Simulation summary

Crystal; Case; Theory; Remark; Initial-state contribution to the Ga 1s binding energy shift from the average over Ga atoms in the defect-free film [eV]; Initial-state ΔBE(Ga 1s) vs. the same atom without the defect [eV]
InGaZnO4 quenched into the amorphous state at 3 K ps⁻¹; "Ga atom (bonded to 4 O; to 5 O without the defect; 3.45 Å from the defect) at interstitial H (charge -1; as H on metal; nearest metals In at 1.8 Å, Ga at 2.1 Å, Ga at 2.6 Å, Ga at 2.8 Å and Ga at 2.8 Å)"; DFT-r2SCAN; "not checked against measurements; a learned potential made the glass; usually not the lowest form at this charge; includes a lasting rearrangement of the glass; without the cell's charged background, about 0.2 eV higher per unit of positive charge; with the core hole its sign may differ"; 0.45; 0.05